DFT results

r2SCAN+SOC run on tetragonal MgTiAu4 (P4/mmm), (110) face, 7.2 Å film finished: E_vac − EF = 4.51 eV
GGA-PBEsol run on CaPd4In2, (100) film, about 8 Å thick (on the ordered crystal's own axes) finished: E_vac − EF = 4.38 eV
HSE run on rhombohedral SiTe (R-3m), nanosheet, 1 layer finished: E_vac − EF = 3.70 eV
GGA-PBEsol run on WRh8 (I4/mmm), (100) surface, 8.1 Å film finished: E_vac − EF = 4.53 eV
DFT-LDA run on NiAl2, (100) slab, about 13 Å thick ({111} on the underlying cubic axes), with In for the outermost Al (remark: doubtful: the cells may differ in a second way, such as a distortion that only some of them made, so their differences needn't come from the stated change) finished: E_vac − EF = 4.33 eV
v2-sregTM run on Rb2PdPtO4 (Amm2), (010) surface, 12.1 Å film finished: E_vac − EF = 3.64 eV
r²SCAN run on monoclinic La5Ir2 (C2/c), (001) face, 3.6 Å film finished: E_vac − EF = 2.53 eV
r2SCAN+rVV10 run on tetragonal ordered Hf0.5Ti1.5Pd (P4mm), (110) face, 6.6 Å film finished: E_vac − EF = 4.08 eV
HISS+SOC run on Ta2NbRu (Fm-3m), (110) surface, 13.5 Å film finished: E_vac − EF = 4.64 eV
r2SCAN+rVV10 run on orthorhombic Pt6Ni5P (Immm), (001) face, 5.7 Å film finished: E_vac − EF = 5.18 eV
mTASK run on tetragonal Ta8Au (I4/mmm), (001) face, 6.8 Å film finished: E_vac − EF = 3.27 eV
HSE run on Co2AgAl3 (P4/mmm), (110) surface, 4.0 Å film (remark: doubtful) finished: E_vac − EF = 4.41 eV